First-principles data

## SiC [P63mc], Sc on Si's site at the C core of the basal 90° Shockley partial, 4H polytype, Burgers vector 1/3⟨1-100⟩, line along ⟨11-20⟩, glide plane (0001), core structure: glide set, with the double-period reconstruction, one defect per 12.3 Å of line
dielectric-dependent r²SCAN hybrid on r²SCAN geometries results
remark: the same calculation in r2SCAN missed its lab check in Si
binding energy to the dislocation (positive if they attract, charge -1): 1.25 eV

## Si [Fd-3m], Be substituting for Si at the interstitial-type Frank partial, Burgers vector 1/3⟨111⟩, line along ⟨110⟩, fault plane (111), core structure: 5/7 ring, with every atom fourfold, one defect per 15.4 Å of line
HSE06 on r²SCAN geometries results
remark: the same calculation in r2SCAN missed its lab check
binding energy to the dislocation (positive if they attract, Fermi level at mid-gap, charge 0 at the core and -2 in the bulk): 1.30 eV
binding energy to the dislocation (positive if they attract, charge 0): 1.93 eV
binding energy to the dislocation (positive if they attract, charge -1): 0.99 eV
binding energy to the dislocation (positive if they attract, charge -2): 0.42 eV

## GaAs [F-43m], interstitial Li at the perfect screw dislocation, Burgers vector 1/2⟨110⟩, line along ⟨110⟩, core structure: glide set, reconstructed with a double period, one defect per 16.0 Å of line
HSE06 on r²SCAN geometries results
remark: the same calculation in r2SCAN missed its lab check in Si
binding energy to the dislocation (positive if they attract, Fermi level at mid-gap, charge 0 at the core and +1 in the bulk): 0.56 eV
binding energy to the dislocation (positive if they attract, charge +1): 0.50 eV

## GaN [P63mc], Y substituting for Ga at a mixed (a+c) threading dislocation, slip vector 1/3⟨11-23⟩, slip plane (1-100), line sense [0001], minimum-energy core found, single defect in a cell 10.4 Å long along the line
r²SCAN results
remark: this method missed its lab check in Si; may not be converged with the cell's size; the clean core glided as it trapped holes
binding energy to the dislocation (positive if they attract, Fermi level 0.5 eV above the valence band): 2.28 eV
binding energy to the dislocation (positive if they attract, Fermi level 1.99 eV above the valence band): 2.28 eV

## InP [F-43m], Se on P's site at the In core of the 30° Shockley partial, Burgers vector 1/6⟨112⟩, line along ⟨110⟩, glide plane (111), core structure: glide set, with its core atoms paired along the line, one defect per 16.7 Å of line
dielectric-dependent r²SCAN hybrid on r²SCAN geometries results
remark: the same calculation in r2SCAN missed its lab check in Si; includes the potential of a charged line, which depends on the cell
binding energy to the dislocation (positive if they attract, charge +1): 0.30 eV

## AlSb [F-43m], substitutional Zn on the Al site at the Sb-core 30° Shockley partial, Burgers vector 1/6⟨112⟩, line along ⟨110⟩, glide plane (111), core structure: glide set, with its core atoms paired along the line, one defect per 17.5 Å of line
dielectric-dependent r²SCAN hybrid on r²SCAN geometries results
remark: the same calculation in r2SCAN missed its lab check in Si; includes the potential of a charged line, which depends on the cell
binding energy to the dislocation (positive if they attract, charge -1): 0.32 eV

## GaSb [F-43m], interstitial O at the Sb core of the 90° Shockley partial, Burgers vector 1/6⟨112⟩, line along ⟨110⟩, glide plane (111), core structure: glide set, with the double-period reconstruction, one defect per 17.3 Å of line
r²SCAN results
remark: this method missed its lab check in Si
binding energy to the dislocation (positive if they attract, Fermi level 0.07 eV above the valence band): 0.70 eV
binding energy to the dislocation (positive if they attract, Fermi level 0.35 eV above the valence band): 0.91 eV

## ZnO [P63mc], interstitial Na at the perfect basal screw dislocation, Burgers vector 1/3⟨11-20⟩, line along ⟨11-20⟩, core structure: shuffle set, in the middle of a six-membered ring, one defect per 12.9 Å of line
dielectric-dependent r²SCAN hybrid on r²SCAN geometries results
remark: the same calculation in r2SCAN missed its lab check in Si
binding energy to the dislocation (positive if they attract, charge +1): 0.34 eV

## AlN [P63mc], Na substituting for Al at an a-type threading edge dislocation (TED), Burgers vector 1/3⟨11-20⟩, line along [0001], glide plane (1-100), core structure: 4 ring, one defect per 10.0 Å of line
dielectric-dependent r²SCAN hybrid on r²SCAN geometries results
remark: the same calculation in r2SCAN missed its lab check in Si; the clean core has a lower form, which was corrected for
binding energy to the dislocation (positive if they attract, charge -2): 3.22 eV

## Ge [Fd-3m], Zn on Ge's site at the perfect screw dislocation, Burgers vector 1/2⟨110⟩, line along ⟨110⟩, core structure: glide set, reconstructed with a double period, one defect per 16.1 Å of line
dielectric-dependent r²SCAN hybrid on r²SCAN geometries results
remark: the same calculation in r2SCAN missed its lab check in Si; an electronic state is unsure
binding energy to the dislocation (positive if they attract, charge -2): 0.39 eV

## ZnS [F-43m], substitutional Cl on the S site at the Zn-core 30° Shockley partial, Burgers vector 1/6⟨112⟩, line along ⟨110⟩, glide plane (111), core structure: glide set, unreconstructed, one defect per 15.2 Å of line
dielectric-dependent r²SCAN hybrid on r²SCAN geometries results
remark: the same calculation in r2SCAN missed its lab check in Si; only the best place tried, as it's hardly bound or is repelled; includes the potential of a charged line, which depends on the cell
binding energy to the dislocation (positive if they attract, charge +1): -0.29 eV

## BAs [F-43m], lithium interstitial at the B-core 90-degree Shockley partial, Burgers vector 1/6⟨112⟩, line along ⟨110⟩, glide plane (111), core structure: glide set, with the double-period reconstruction, one defect per 13.5 Å of line
r²SCAN results
remark: this method missed its lab check in Si; includes the potential of a charged line, which depends on the cell
binding energy to the dislocation (positive if they attract, Fermi level 0.11 eV above the valence band): 1.02 eV
binding energy to the dislocation (positive if they attract, Fermi level 0.54 eV above the valence band): 1.02 eV